{"formula": "AlEt3 adsorbed on Si0.5Ge0.5(100)-(2×1), with one Cl on each dimer atom", "case": "molecular adsorbate, areal density 0.82 nm⁻²", "xc": "r²SCAN+rVV10", "remark": "one random arrangement of the alloy; at best metastable, as a reacted form is lower in r2SCAN+rVV10", "shortest interfacial Al-Cl bond, adsorbate Al to substrate Cl [Å]": 2.72, "maximum change in Al–C bond length upon adsorption [Å]": 0.015}
{"formula": "AlMe2(OiPr) adsorbed on chlorinated monoclinic HfO2(-111), with 2.3 terminal Cl and 6.9 bridging Cl per nm²", "case": "molecular adsorbate, areal density 0.76 nm⁻²", "xc": "r²SCAN+rVV10", "shortest interfacial Al-Cl bond, adsorbate Al to substrate Cl [Å]": 2.46, "maximum change in Al–O bond length upon adsorption [Å]": 0.060, "maximum change in Al–C bond length upon adsorption [Å]": 0.022, "maximum change in C–O bond length upon adsorption [Å]": 0.010}